Relaxed structures from a DFT study of a Ga dangling bond (backed by three As) near the interface of HfO2 on GaAs(110)

They can include metastable forms and reference structures, such as a clean host or a free molecule. Learned potentials proposed many of the starting structures, and made any amorphous part.

A reaction's end (As48ClGa48H4Hf39O78, net moment 1 μB), relaxed in r2SCAN:
218
Lattice="11.3358 0 0 0 12.0234 0 -0.0142 0.5917 27.5038" pbc="T T T"
As 7.1 0.092 0.018
Ga 8.251 2.264 0.13
As 1.145 0.048 0.281
As 6.879 4.352 0.297
As 1.113 4.171 0.39
Ga 8.726 10.353 0.497
Ga 8.463 6.19 0.615
Ga 2.635 10.169 0.569
As 1.263 8.108 0.716
As 7.296 8.335 0.657
Ga 2.563 6.049 0.804
Ga 2.171 2.113 1.286
Ga 5.854 0.188 2.221
As 9.796 2.19 2.23
Ga 11.321 0.229 2.43
As 4.28 10.268 2.376
Ga 11.226 4.147 2.506
Ga 5.664 4.209 2.462
As 4.274 6.21 2.503
Ga 5.652 8.252 2.505
As 4.325 2.15 2.559
As 9.873 6.185 2.587
As 9.936 10.243 2.597
Ga 11.238 8.207 2.711
Ga 8.487 2.166 4.333
As 7.061 0.174 4.381
As 1.437 4.167 4.426
Ga 2.848 10.25 4.421
As 1.412 0.218 4.454
Ga 2.897 2.173 4.548
As 7.073 4.174 4.464
Ga 2.835 6.192 4.51
Ga 8.435 6.193 4.55
As 7.047 8.21 4.514
Ga 8.463 10.214 4.533
As 1.452 8.214 4.566
Ga 5.669 0.18 6.401
As 9.913 2.188 6.357
Ga 0.005 4.189 6.416
As 4.23 10.22 6.449
Ga 0 0.188 6.475
Ga 5.666 4.183 6.48
As 4.258 6.19 6.506
As 9.924 6.2 6.488
Ga 0.007 8.206 6.548
Ga 5.641 8.217 6.505
As 9.924 10.201 6.508
As 4.264 2.179 6.552
Ga 8.502 2.19 8.371
As 1.439 4.196 8.4
As 7.105 12.19 8.383
As 1.39 0.189 8.512
Ga 2.824 2.174 8.525
As 7.083 4.189 8.472
Ga 2.849 6.197 8.517
Ga 8.497 6.199 8.481
As 1.437 8.194 8.527
As 7.078 8.21 8.49
Ga 2.818 10.225 8.466
Ga 8.529 10.192 8.521
As 9.963 2.209 10.348
Ga 0.047 4.206 10.383
Ga 5.665 12.197 10.357
As 4.233 2.162 10.518
Ga 5.621 4.184 10.459
As 4.252 6.212 10.535
As 9.921 6.183 10.469
Ga 0.044 8.15 10.544
Ga 5.635 8.24 10.473
As 4.192 10.226 10.481
As 9.984 10.165 10.525
Ga 0.007 12.214 10.561
As 7.271 12.19 12.217
Ga 8.486 2.284 12.263
As 1.513 4.173 12.341
As 7.024 4.201 12.449
Ga 8.377 6.222 12.372
As 7.015 8.235 12.473
Ga 8.559 10.126 12.511
Ga 2.732 10.216 12.503
Ga 2.901 2.138 12.608
As 1.455 8.119 12.574
As 1.36 12.237 12.649
Ga 2.963 6.145 12.661
Ga 5.662 12.113 13.935
As 10.007 2.332 14.21
Ga 11.313 4.49 14.156
As 9.673 6.245 14.411
Ga 11.18 8.197 14.416
As 4.149 10.236 14.416
Ga 5.691 4.168 14.532
Ga 5.64 8.254 14.524
As 4.337 2.074 14.586
Ga 11.124 12.224 14.628
As 9.791 10.191 14.683
As 4.291 6.188 14.76
H 8.953 2.387 15.294
O 1.157 5.039 15.431
O 6.492 11.687 15.586
H 6.583 8.484 15.746
O 7.034 4.134 15.947
O 0.418 8.019 16.309
O 0.096 0.725 16.506
Hf 4.383 11.936 16.616
Hf 8.342 5.622 16.729
Hf 1.58 6.254 16.814
O 8.675 7.896 17.205
O 9.08 3.827 17.297
Hf 10.253 9.07 17.32
O 6.544 6.308 17.424
Hf 7.253 11.623 17.368
O 3.098 1.195 17.471
O 5.873 1.205 17.46
O 2.744 10.757 17.472
Hf 10.408 2.342 17.632
Hf 6.942 2.876 17.609
O 3.251 7.493 17.624
O 8.549 1.319 17.676
O 2.904 4.923 17.7
O 5.11 3.792 17.842
O 5.392 10.52 17.773
O 8.995 10.664 17.8
O 0.254 5.541 18.044
Hf 4.652 5.95 18.003
Hf 1.311 12.197 18.051
O 1.099 2.477 18.191
Hf 3.228 3.03 18.372
Hf 3.718 9.3 18.462
O 8.733 5.955 18.739
O 0.079 10.43 18.668
Hf 7.439 7.575 18.923
O 10.643 7.947 19.044
O 10.828 0.945 19.122
O 5.298 7.771 19.227
O 7.268 11.799 19.473
O 7.178 3.235 19.645
Hf 10.566 5.943 19.635
Hf 9.343 11.701 19.587
O 10.437 3.471 19.658
O 2.162 9.068 19.846
O 7.722 9.282 19.87
O 1.95 0.681 19.974
O 4.364 2.153 20.027
O 2.275 3.756 20.044
O 4.933 5.24 19.971
O 4.216 10.352 20.201
Hf 0.739 2.419 20.424
Hf 0.176 9.161 20.362
Hf 6.289 10.478 20.615
O 7.27 6.827 20.824
Hf 8.801 3.399 20.914
O 8.942 1.256 20.955
Hf 5.553 3.458 20.954
O 0.693 6.396 21.032
O 10.145 10.61 21.078
Hf 3.502 0.606 21.233
O 9.438 5.288 21.224
Hf 5.278 6.801 21.253
O 3.305 7.07 21.445
Hf 2.28 5.169 21.549
O 5.433 12.095 21.582
O 10.054 8.032 21.672
Hf 3.135 9.165 21.719
O 5.301 8.829 21.875
O 0.18 1.279 22.066
O 0.888 3.712 22.095
O 7.252 4.341 22.113
O 4.13 4.29 22.237
O 1.151 8.924 22.22
O 7.541 10.845 22.313
O 3.048 11.064 22.532
O 2.884 1.895 22.551
Hf 8.212 6.262 22.573
O 5.952 2.312 22.671
Hf 9.203 9.571 22.723
Hf 9.686 0.881 22.84
O 9.362 2.985 22.833
Hf 0.22 7.25 23.057
O 5.887 6.503 23.175
O 7.755 8.265 23.337
O 1.804 5.894 23.377
Hf 6.277 12.268 23.369
O 10.023 6.048 23.619
Hf 0.944 2.429 23.726
O 10.028 11.133 23.786
Hf 4.236 3.04 23.936
Hf 5.82 8.66 23.905
O 3.534 8.864 23.946
O 7.928 1.138 24.024
Hf 7.65 3.184 23.992
O 10.268 8.598 24.163
O 5.567 10.605 24.302
O 4.581 0.926 24.387
O 7.85 5.337 24.48
Hf 3.416 11.342 24.524
O 10.723 1.439 24.592
O 1.739 12.43 24.662
O 2.431 3.221 24.803
O 4.023 5.039 24.805
O 5.961 3.562 24.942
O 0.194 4.213 24.873
Hf 5.841 5.697 25.162
O 0.888 7.272 25.161
Hf 2.036 5.25 25.282
O 0.968 9.867 25.314
Hf 9.845 5.099 25.395
Hf 11.313 11.662 25.378
O 5.678 7.628 25.554
Hf 2.556 8.537 25.675
O 8.837 3.383 25.794
Hf 10.727 8.574 26.072
O 3.414 10.319 26.317
O 3.098 6.764 26.44
O 9.694 6.818 26.565
O 9.994 10.412 26.583
Cl 4.211 2.394 26.864
H 6.383 8.934 26.963
H 5.205 3.161 27.221

A reaction's end (As48ClGa48H4Hf39O78, net moment 1 μB), relaxed in r2SCAN:
218
Lattice="11.3358 0 0 0 12.0234 0 -0.0142 0.5917 27.5038" pbc="T T T"
As 7.087 0.051 -0.001
Ga 8.291 2.177 0.072
As 1.177 0.059 0.358
As 1.271 4.074 0.439
As 6.982 4.295 0.384
Ga 8.734 10.345 0.5
Ga 8.52 6.186 0.64
Ga 2.656 10.143 0.577
Ga 2.607 2.038 0.725
As 1.283 8.072 0.721
As 7.333 8.309 0.668
Ga 2.639 6.03 0.789
Ga 5.844 0.165 2.201
As 9.821 2.151 2.235
As 4.302 10.228 2.38
Ga 11.32 0.181 2.474
As 4.272 2.094 2.538
Ga 5.645 4.146 2.484
Ga 11.29 4.081 2.493
As 4.319 6.188 2.509
Ga 5.695 8.225 2.516
As 9.942 6.13 2.592
As 9.951 10.202 2.599
Ga 11.274 8.176 2.719
Ga 8.509 2.136 4.336
As 7.067 0.154 4.364
As 1.455 4.143 4.439
Ga 2.873 10.223 4.425
As 1.427 0.186 4.473
Ga 2.895 2.145 4.55
As 7.078 4.128 4.467
Ga 8.46 6.146 4.531
Ga 2.862 6.167 4.505
As 7.084 8.179 4.52
Ga 8.478 10.198 4.534
As 1.478 8.189 4.576
Ga 5.686 0.158 6.396
As 9.925 2.167 6.363
Ga 0.017 4.167 6.423
Ga 0.009 0.169 6.487
As 4.275 2.153 6.542
Ga 5.678 4.157 6.487
As 4.274 6.167 6.507
As 9.929 6.171 6.485
Ga 0.014 8.181 6.545
Ga 5.663 8.189 6.504
As 4.252 10.195 6.452
As 9.935 10.182 6.509
Ga 8.511 2.172 8.377
As 1.45 4.178 8.403
As 7.115 12.173 8.383
Ga 2.833 2.155 8.52
As 7.092 4.17 8.478
Ga 2.859 6.181 8.517
Ga 8.505 6.181 8.483
As 1.442 8.174 8.526
As 7.089 8.193 8.494
Ga 2.829 10.203 8.466
Ga 8.539 10.175 8.523
As 1.402 12.192 8.516
As 9.972 2.196 10.351
Ga 0.055 4.193 10.386
Ga 5.67 12.184 10.356
As 4.238 2.148 10.514
Ga 5.625 4.172 10.463
As 4.257 6.201 10.536
As 9.929 6.169 10.468
Ga 0.05 8.138 10.546
Ga 5.641 8.228 10.475
As 4.197 10.212 10.482
As 9.991 10.153 10.526
Ga 0.015 12.2 10.566
As 7.273 12.183 12.215
Ga 8.489 2.276 12.265
As 1.518 4.166 12.343
Ga 8.38 6.213 12.371
As 7.027 4.192 12.45
As 7.02 8.228 12.471
Ga 8.562 10.121 12.509
Ga 2.735 10.207 12.508
Ga 2.902 2.13 12.605
As 1.456 8.112 12.577
Ga 2.966 6.139 12.663
As 1.363 12.228 12.653
Ga 5.663 12.108 13.934
As 10.01 2.334 14.21
Ga 11.317 4.493 14.157
As 9.672 6.243 14.41
Ga 11.176 8.198 14.418
As 4.153 10.231 14.419
Ga 5.689 4.166 14.534
Ga 5.643 8.249 14.522
As 4.338 2.07 14.578
Ga 11.122 12.226 14.633
As 9.79 10.193 14.679
As 4.294 6.186 14.758
H 8.957 2.39 15.296
O 1.162 5.051 15.425
O 6.49 11.692 15.585
H 6.59 8.48 15.74
O 7.027 4.136 15.947
O 0.407 8.027 16.308
O 0.089 0.729 16.507
Hf 4.375 11.945 16.62
Hf 8.331 5.631 16.73
Hf 1.567 6.262 16.819
O 8.665 7.907 17.199
O 9.071 3.837 17.297
Hf 10.243 9.079 17.321
O 6.531 6.312 17.421
Hf 7.246 11.633 17.369
O 3.09 1.206 17.471
O 5.862 1.214 17.458
O 2.738 10.769 17.469
Hf 10.398 2.352 17.634
Hf 6.929 2.886 17.616
O 3.235 7.501 17.617
O 8.538 1.331 17.676
O 2.89 4.934 17.706
O 5.095 3.802 17.839
O 5.386 10.531 17.775
O 8.991 10.679 17.798
O 0.232 5.547 18.036
Hf 4.639 5.959 18.007
Hf 1.303 12.207 18.055
O 1.088 2.485 18.191
Hf 3.218 3.039 18.379
Hf 3.707 9.307 18.461
O 8.72 5.969 18.735
O 0.076 10.44 18.664
Hf 7.423 7.588 18.917
O 10.633 7.958 19.041
O 10.817 0.956 19.123
O 5.283 7.786 19.213
O 7.258 11.817 19.47
O 7.158 3.247 19.648
Hf 10.553 5.955 19.634
Hf 9.329 11.716 19.59
O 10.422 3.484 19.656
O 2.154 9.074 19.843
O 7.706 9.299 19.856
O 1.94 0.695 19.98
O 4.346 2.168 20.035
O 2.256 3.768 20.043
O 4.908 5.253 19.976
O 4.198 10.371 20.196
Hf 0.723 2.432 20.424
Hf 0.17 9.174 20.359
Hf 6.271 10.491 20.605
O 7.252 6.841 20.814
Hf 8.784 3.417 20.91
O 8.932 1.271 20.957
Hf 5.53 3.473 20.974
O 0.679 6.412 21.025
O 10.143 10.629 21.077
Hf 3.487 0.626 21.25
O 9.415 5.307 21.219
Hf 5.263 6.82 21.258
O 3.289 7.086 21.443
Hf 2.279 5.181 21.544
O 5.424 12.111 21.574
O 10.052 8.061 21.664
Hf 3.128 9.183 21.718
O 5.292 8.85 21.859
O 0.168 1.295 22.069
O 0.871 3.731 22.091
O 7.232 4.357 22.107
O 4.102 4.285 22.242
O 1.142 8.943 22.222
O 7.545 10.863 22.299
O 3.043 11.077 22.546
O 2.861 1.906 22.574
Hf 8.18 6.279 22.573
O 5.947 2.328 22.684
Hf 9.202 9.593 22.719
Hf 9.673 0.903 22.843
O 9.349 3.005 22.83
Hf 0.204 7.266 23.044
O 5.864 6.531 23.168
O 7.754 8.283 23.316
O 1.777 5.913 23.362
Hf 6.278 12.271 23.359
O 10 6.075 23.603
Hf 0.926 2.457 23.72
O 10.04 11.154 23.791
Hf 5.821 8.657 23.898
O 3.533 8.864 23.939
O 7.921 1.153 24.024
Hf 4.219 3.047 23.991
Hf 7.616 3.201 23.972
O 10.251 8.616 24.17
O 5.566 10.611 24.29
O 4.59 0.929 24.363
O 7.835 5.348 24.476
Hf 3.422 11.37 24.534
O 10.716 1.46 24.602
O 1.732 12.441 24.683
O 2.393 3.252 24.81
O 3.993 5.064 24.755
O 5.957 3.594 24.947
O 0.167 4.251 24.884
Hf 5.809 5.695 25.233
O 0.876 7.29 25.155
Hf 2.032 5.277 25.26
O 0.957 9.883 25.328
Hf 9.802 5.113 25.368
Hf 11.307 11.688 25.382
O 5.734 7.66 25.559
Hf 2.548 8.559 25.655
O 8.824 3.375 25.778
Hf 10.732 8.585 26.069
O 3.413 10.326 26.32
O 3.083 6.79 26.413
O 9.727 6.802 26.575
O 10.016 10.432 26.602
Cl 4.301 2.386 26.802
H 6.428 8.847 26.968
H 5.317 5.465 27.154

A reaction's end (As48ClGa48H4Hf39O78, net moment 1 μB), relaxed in r2SCAN:
218
Lattice="11.3358 0 0 0 12.0234 0 -0.0142 0.5917 27.5038" pbc="T T T"
Ga 8.289 2.432 0.119
As 6.847 4.408 0.274
As 0.957 11.982 0.32
As 7.355 0.162 0.382
As 1.096 4.143 0.359
Ga 2.599 10.165 0.548
Ga 8.807 10.201 0.533
Ga 8.464 6.182 0.6
As 1.231 8.088 0.715
As 7.26 8.319 0.665
Ga 2.538 6.044 0.779
Ga 2.13 2.006 1.066
As 9.768 2.214 2.25
Ga 5.692 0.195 2.337
As 4.255 2.192 2.363
Ga 5.655 4.216 2.429
As 4.219 10.239 2.388
Ga 11.229 0.207 2.476
Ga 11.231 4.155 2.491
As 4.243 6.201 2.491
Ga 5.615 8.241 2.52
As 9.86 6.182 2.582
Ga 11.251 8.179 2.721
As 9.91 10.195 2.665
Ga 8.448 2.186 4.347
As 1.385 0.227 4.441
As 7.029 0.182 4.404
Ga 2.881 2.181 4.425
As 1.417 4.169 4.414
Ga 2.808 10.245 4.442
As 7.03 4.18 4.458
Ga 2.821 6.189 4.509
Ga 8.416 6.185 4.542
As 7.005 8.191 4.527
As 1.435 8.204 4.589
Ga 8.402 10.194 4.564
Ga 5.636 0.193 6.424
As 9.887 2.192 6.357
Ga 11.32 4.19 6.409
Ga 11.318 0.197 6.474
As 4.22 2.185 6.482
Ga 5.633 4.183 6.479
As 4.229 6.189 6.513
As 9.899 6.201 6.484
Ga 5.605 8.215 6.52
As 4.204 10.227 6.461
As 9.897 10.211 6.512
Ga 11.313 8.209 6.558
Ga 8.479 2.196 8.377
As 1.414 4.201 8.395
As 7.079 12.2 8.4
As 1.368 0.199 8.512
Ga 2.805 2.182 8.49
As 7.056 4.192 8.467
Ga 2.82 6.204 8.521
Ga 8.471 6.202 8.478
As 1.41 8.204 8.535
As 7.056 8.218 8.494
Ga 2.795 10.234 8.481
Ga 8.506 10.203 8.53
As 9.939 2.216 10.35
Ga 0.026 4.212 10.383
Ga 5.645 12.209 10.38
As 4.21 2.172 10.498
Ga 5.601 4.193 10.459
As 4.233 6.223 10.532
As 9.899 6.191 10.464
Ga 0.017 8.162 10.55
Ga 5.616 8.254 10.481
As 4.171 10.238 10.496
As 9.962 10.181 10.531
Ga 11.327 12.227 10.569
Ga 8.467 2.291 12.27
As 1.5 4.184 12.334
As 7.24 12.203 12.252
As 7.007 4.213 12.448
Ga 8.357 6.236 12.371
As 6.998 8.252 12.478
Ga 8.544 10.144 12.522
Ga 2.708 10.228 12.521
Ga 2.896 2.154 12.61
As 1.434 8.133 12.573
Ga 2.944 6.159 12.655
As 1.347 12.256 12.655
Ga 5.627 12.116 13.975
Ga 11.297 4.497 14.147
As 9.996 2.345 14.207
As 9.666 6.261 14.399
Ga 11.169 8.212 14.421
As 4.114 10.243 14.446
Ga 5.674 4.182 14.531
Ga 5.618 8.272 14.529
As 4.315 2.094 14.609
Ga 11.124 12.243 14.649
As 9.783 10.212 14.689
As 4.272 6.206 14.753
H 8.937 2.426 15.28
O 1.136 5.035 15.428
O 6.432 11.634 15.637
H 6.564 8.495 15.751
O 7.032 4.167 15.942
O 0.422 8.027 16.304
O 0.124 0.736 16.516
Hf 8.347 5.65 16.72
Hf 4.415 11.908 16.688
Hf 1.589 6.252 16.801
O 8.687 7.924 17.191
O 9.114 3.863 17.277
Hf 10.273 9.088 17.329
O 6.545 6.341 17.418
Hf 7.319 11.679 17.375
O 3.121 1.182 17.505
O 5.899 1.234 17.457
O 2.765 10.745 17.506
O 8.562 1.367 17.594
Hf 10.432 2.365 17.644
Hf 6.966 2.903 17.591
O 2.93 4.918 17.656
O 3.239 7.492 17.651
O 9.057 10.715 17.8
O 5.133 3.805 17.886
O 5.427 10.57 17.943
O 0.283 5.54 18.05
Hf 4.659 5.966 17.996
Hf 1.324 12.197 18.079
O 1.12 2.469 18.212
Hf 3.234 3.034 18.376
Hf 3.688 9.283 18.532
O 8.739 5.98 18.726
O 0.117 10.419 18.691
Hf 7.449 7.612 18.909
O 10.639 7.951 19.039
O 10.826 0.947 19.122
O 5.311 7.853 19.227
O 7.328 11.862 19.455
O 7.225 3.246 19.624
Hf 10.568 5.952 19.621
Hf 9.373 11.688 19.637
O 10.451 3.471 19.661
O 7.745 9.342 19.801
O 4.968 5.312 19.947
O 2.166 9.036 19.891
O 1.951 0.674 20.015
O 4.334 2.175 20.038
O 2.271 3.806 20.026
O 4.124 10.412 20.264
Hf 0.768 2.436 20.449
Hf 0.196 9.132 20.378
Hf 6.242 10.504 20.482
O 7.29 6.887 20.813
Hf 8.818 3.416 20.927
Hf 5.565 3.49 20.869
O 8.973 1.269 20.988
O 0.696 6.454 21.015
O 10.188 10.593 21.099
O 9.46 5.303 21.215
Hf 3.499 0.577 21.292
Hf 5.289 6.859 21.259
O 3.321 7.104 21.447
Hf 2.285 5.217 21.528
O 5.474 12.153 21.456
O 10.038 8.028 21.679
Hf 3.143 9.22 21.815
O 5.329 8.886 21.859
O 0.186 1.314 22.093
O 0.906 3.741 22.1
O 7.266 4.411 22.081
O 4.148 4.332 22.173
O 7.532 10.828 22.228
O 1.151 8.95 22.264
O 2.848 1.946 22.538
O 6.042 2.38 22.573
Hf 8.22 6.295 22.558
Hf 9.196 9.588 22.716
O 3.161 11.101 22.701
Hf 9.697 0.936 22.885
O 9.348 3.028 22.863
Hf 0.212 7.257 23.053
O 5.91 6.54 23.164
Hf 6.323 12.266 23.247
O 7.76 8.29 23.345
O 1.801 5.905 23.363
O 10.025 6.045 23.613
Hf 0.987 2.443 23.748
O 9.986 11.157 23.801
Hf 4.246 3.109 23.851
Hf 7.587 3.22 23.942
O 3.599 8.699 23.908
Hf 5.825 8.711 23.907
O 7.905 1.166 24.025
O 4.686 1.05 24.161
O 10.271 8.607 24.154
O 5.594 10.674 24.333
O 7.842 5.332 24.469
O 10.743 1.461 24.613
O 4.028 5.109 24.728
O 1.72 12.444 24.67
Hf 3.526 11.591 24.771
O 2.508 3.216 24.854
O 0.232 4.202 24.857
O 5.917 3.556 24.962
Hf 5.844 5.727 25.148
O 0.875 7.25 25.156
Hf 2.062 5.26 25.265
O 0.957 9.851 25.33
Hf 9.865 5.081 25.369
Hf 11.31 11.65 25.364
O 5.732 7.655 25.552
Hf 2.565 8.531 25.598
O 8.841 3.39 25.804
Hf 10.73 8.54 26.059
O 3.416 10.227 26.34
O 3.098 6.776 26.434
O 9.69 6.791 26.55
O 9.96 10.364 26.572
H 6.508 12.488 26.67
Cl 4.031 1.066 26.827
H 6.375 8.954 26.953

A reaction's end (As48ClGa48H4Hf39O78, net moment 1 μB), relaxed in r2SCAN under constraints:
218
Lattice="11.3358 0 0 0 12.0234 0 -0.0142 0.5917 27.5038" pbc="T T T"
Ga 8.592 2.549 0.08
As 6.875 4.38 0.244
As 1.136 0.07 0.373
As 7.414 0.289 0.398
As 1.215 4.108 0.462
Ga 8.789 10.268 0.54
Ga 8.478 6.165 0.602
Ga 2.637 10.169 0.576
As 1.265 8.098 0.731
As 7.31 8.328 0.655
Ga 2.503 2.065 0.791
Ga 2.608 6.049 0.825
Ga 5.751 0.211 2.35
As 9.823 2.144 2.399
Ga 5.67 4.192 2.394
As 4.276 10.243 2.393
Ga 11.319 0.198 2.529
As 4.24 2.164 2.528
As 4.31 6.215 2.525
Ga 5.684 8.25 2.522
Ga 11.263 4.09 2.55
As 9.903 6.138 2.572
As 9.963 10.203 2.646
Ga 11.263 8.159 2.737
As 7.066 0.182 4.432
As 7.054 4.14 4.444
As 1.435 0.202 4.506
Ga 8.518 2.165 4.452
As 1.448 4.176 4.47
Ga 2.865 6.188 4.531
Ga 8.444 6.152 4.525
As 7.07 8.191 4.527
Ga 2.86 10.232 4.457
Ga 2.883 2.179 4.565
As 1.466 8.198 4.594
Ga 8.46 10.206 4.561
Ga 5.667 0.168 6.44
Ga 0.002 0.187 6.514
As 9.923 2.188 6.457
Ga 0.008 4.189 6.453
Ga 5.673 4.173 6.479
As 4.27 6.181 6.531
As 9.909 6.185 6.487
Ga 5.658 8.199 6.521
As 4.244 10.199 6.477
As 9.926 10.2 6.527
As 4.267 2.171 6.554
Ga -0.003 8.191 6.558
Ga 8.502 2.184 8.444
As 1.444 4.194 8.425
As 7.106 12.185 8.414
Ga 2.823 2.168 8.531
As 7.08 4.181 8.481
Ga 2.852 6.194 8.536
Ga 8.494 6.189 8.49
As 1.428 8.183 8.537
As 7.085 8.203 8.507
Ga 2.817 10.208 8.486
Ga 8.53 10.187 8.541
As 1.397 12.202 8.537
As 9.965 2.204 10.401
Ga 0.045 4.202 10.402
Ga 5.658 12.191 10.377
As 4.229 2.158 10.522
Ga 5.614 4.182 10.464
As 9.917 6.176 10.474
Ga 5.635 8.236 10.487
As 4.189 10.216 10.497
As 9.983 10.161 10.538
As 4.25 6.212 10.552
Ga 0.037 8.143 10.554
Ga 0.007 12.207 10.583
As 7.262 12.19 12.234
Ga 8.474 2.283 12.301
As 1.513 4.171 12.35
Ga 8.371 6.219 12.377
As 7.015 4.202 12.452
As 7.014 8.234 12.482
Ga 8.553 10.127 12.518
Ga 2.724 10.205 12.515
Ga 2.895 2.136 12.611
As 1.446 8.113 12.579
Ga 2.958 6.144 12.675
As 1.362 12.231 12.66
Ga 5.639 12.11 13.938
As 10.008 2.335 14.231
Ga 11.31 4.494 14.159
As 9.669 6.244 14.41
Ga 11.169 8.201 14.416
As 4.136 10.228 14.427
Ga 5.677 4.172 14.53
Ga 5.635 8.256 14.531
As 4.325 2.078 14.585
Ga 11.122 12.222 14.631
As 9.784 10.194 14.677
As 4.288 6.193 14.766
H 8.973 2.383 15.334
O 1.162 5.053 15.418
O 6.463 11.684 15.587
H 6.576 8.491 15.754
O 7.02 4.141 15.934
O 0.403 8.036 16.305
O 0.09 0.722 16.5
Hf 4.369 11.941 16.626
Hf 8.327 5.629 16.723
Hf 1.559 6.266 16.811
O 8.663 7.896 17.185
O 9.06 3.837 17.293
Hf 10.233 9.077 17.317
O 6.525 6.308 17.415
Hf 7.247 11.642 17.36
O 3.082 1.204 17.471
O 5.85 1.215 17.454
O 2.721 10.766 17.467
O 8.528 1.334 17.646
Hf 10.39 2.351 17.614
Hf 6.913 2.888 17.598
O 3.224 7.498 17.612
O 2.876 4.937 17.701
O 5.08 3.808 17.821
O 5.376 10.536 17.795
O 8.989 10.682 17.771
O 0.22 5.552 18.022
Hf 4.628 5.958 17.992
Hf 1.296 12.21 18.052
O 1.081 2.488 18.179
Hf 3.203 3.043 18.37
Hf 3.687 9.302 18.454
O 8.714 5.963 18.733
O 0.05 10.444 18.678
Hf 7.419 7.582 18.903
O 10.617 7.957 19.039
O 10.81 0.958 19.105
O 5.278 7.792 19.207
O 7.265 11.814 19.452
O 7.131 3.241 19.624
O 10.419 3.488 19.632
Hf 10.553 5.956 19.629
Hf 9.337 11.699 19.576
O 2.13 9.064 19.835
O 7.714 9.301 19.815
O 1.932 0.703 19.977
O 4.324 2.18 20.022
O 2.242 3.779 20.038
O 4.884 5.265 19.966
O 4.175 10.34 20.187
Hf 0.712 2.441 20.415
Hf 0.155 9.166 20.362
Hf 6.255 10.475 20.551
O 7.247 6.859 20.809
O 8.931 1.262 20.92
Hf 8.772 3.416 20.861
Hf 5.51 3.483 20.964
O 0.674 6.422 21.027
O 10.133 10.628 21.085
O 9.418 5.301 21.205
Hf 5.255 6.829 21.242
Hf 3.47 0.649 21.25
O 3.281 7.095 21.451
O 5.405 12.093 21.513
Hf 2.275 5.183 21.551
O 10.025 8.048 21.672
Hf 3.111 9.187 21.71
O 5.28 8.856 21.861
O 0.173 1.295 22.054
O 0.854 3.742 22.085
O 7.223 4.369 22.061
O 1.127 8.948 22.219
O 4.093 4.298 22.254
O 7.519 10.837 22.259
O 3.03 11.087 22.529
O 2.836 1.927 22.572
O 5.909 2.31 22.627
Hf 8.202 6.294 22.553
Hf 9.187 9.592 22.721
Hf 9.674 0.901 22.808
O 9.348 2.99 22.759
Hf 0.203 7.265 23.051
O 5.846 6.538 23.158
O 7.743 8.286 23.332
Hf 6.266 12.26 23.29
O 1.78 5.912 23.375
O 10.01 6.072 23.603
Hf 0.917 2.47 23.712
O 10.02 11.155 23.788
Hf 7.61 3.202 23.891
Hf 5.808 8.676 23.892
O 3.517 8.912 23.95
O 7.898 1.142 23.96
Hf 4.206 3.026 24.004
O 10.259 8.623 24.166
O 4.579 0.907 24.307
O 5.588 10.624 24.304
O 7.81 5.394 24.433
Hf 3.406 11.352 24.523
O 10.711 1.456 24.575
O 1.729 12.438 24.684
O 2.382 3.252 24.821
O 3.986 5.06 24.815
O 5.956 3.622 24.863
O 0.163 4.251 24.888
Hf 5.814 5.711 25.15
O 0.887 7.298 25.166
Hf 2.016 5.274 25.28
O 0.968 9.891 25.335
Hf 9.779 5.086 25.368
Hf 11.3 11.687 25.366
O 5.649 7.658 25.544
O 8.794 3.353 25.559
Hf 2.559 8.558 25.681
Hf 10.73 8.572 26.064
O 3.415 10.337 26.336
O 3.078 6.783 26.454
O 9.696 6.833 26.551
O 10.009 10.433 26.603
H 6.526 12.56 26.72
Cl 4.382 2.315 26.752
H 6.413 8.935 26.947
